Br$_2$Cl$_2$HfI$_2$Zr (space group C2) | DFT-LDA (remark: doubtful: it includes the strain energy of another functional's geometry) | energy of mixing from HfZrI4Cl2 and HfZrBr4Cl2 in the C2 structure 1.115 meV/atom